First-principles data

compound, space group, system, functional, remark, result
intermetallic RuAl, No. 221, "unsupported (100) film with a thickness of 0.45 nm, made, 3 atomic layers, symmetric Al termination", r2SCAN, "magnetic here, unlike the bulk, perhaps spuriously", relaxed interlayer distance between layers 1 and 2 from the top 1.379 Å; relaxed interlayer distance between layers 2 and 3 from the top 1.379 Å
intermetallic Al3Sc, No. 221, "unsupported (100) film with a thickness of 1.02 nm, made, 5 atomic planes, Al termination on each side, ordered N adsorption on the top surface at 6 atoms nm⁻²", r2SCAN, -, relaxed interlayer distance between layers 1 and 2 from the top 2.097 Å; relaxed interlayer distance between layers 2 and 3 from the top 2.131 Å; relaxed interlayer distance between layers 3 and 4 from the top 2.056 Å